First-principles data

formula	system	functional	remark	result
Li<sub>3</sub>PO<sub>4</sub>(110)/In(101) interface	-	r2SCAN+rVV10 with HSE06 band edges	-	φ<sub>Bn</sub> 4.18 eV
largely disordered Ba gate on Al<sub>2</sub>O<sub>3</sub>, interfacial oxygen 7 nm⁻²	-	r2SCAN	a learned potential made the glass	vacuum work function of the electrode cleaved from the insulator 2.537 eV
ZrNi/diamond(111) stack	-	r2SCAN with HSE06 band edges	this method failed its lab check	φ<sub>Bn</sub> 3.97 eV; φ<sub>Bp</sub> 1.33 eV
monoclinic Ni<sub>3</sub>Sn<sub>4</sub>(100) deposited on β′-NbRu(111)	-	r2SCAN+rVV10	-	ideal work of separation (W<sub>sep</sub>) 4.14 J/m^2; closest atomic contact across the interface 2.54 Å; work function of Ni<sub>3</sub>Sn<sub>4</sub> minus that of NbRu -0.04 eV
AlF<sub>3</sub>(10−10)/Fe(110) interface	-	r2SCAN+rVV10	-	interface distance d<sub>int</sub> 2.01 Å
MAX-phase Zr<sub>2</sub>InN(0001)/monoclinic AlGa<sub>3</sub>N<sub>4</sub>(010) [wurtzite (11-20)]	-	r2SCAN+rVV10 with HSE06 band edges	this method failed a lab check: a barrier's change between two metals on one substrate	φ<sub>Bn</sub> 0.90 eV; φ<sub>Bp</sub> 2.84 eV
tetragonal PtS(110)/rhombohedral CaPdF<sub>6</sub>(11-20) interface	-	r2SCAN+rVV10 with HSE06 band edges	-	ΔE<sub>v</sub> (PtS relative to CaPdF<sub>6</sub>) 3.42 eV; ΔE<sub>c</sub> (PtS relative to CaPdF<sub>6</sub>) 0.55 eV
TaPd<sub>2</sub>/c-BN(001) stack	-	r2SCAN	-	γ<sub>int</sub> 4.07 J/m^2
amorphous La2Si2O7 on SiGe	-	r2SCAN with hybrid band edges	a learned potential made the glass; this method failed its lab check	electron injection barrier 2.935 eV; hole injection barrier 2.938 eV
hexagonal Ta<sub>2</sub>AlC(0001) deposited on tetragonal SrHBr(001)	-	r2SCAN+rVV10	this method failed a lab check: work of separation	ideal work of separation (W<sub>sep</sub>) 0.64 J/m^2
amorphous Si0.5Ta0.5O1.93N0.21 on 4H-SiC	-	dielectric-dependent PBE0	a learned potential made the glass	calculated energy gap of the insulator 6.152 eV
Al in place of Si at the interface of SiO2 on Si(001), model with a dimer	0.42×10¹⁴ per cm²	r2SCAN	includes band bending; an idealized interface; this method failed its lab check	dopant-induced potential step at the SiO<sub>2</sub>/Si interface (positive when SiO<sub>2</sub> bands rise relative to Si) 0.31 eV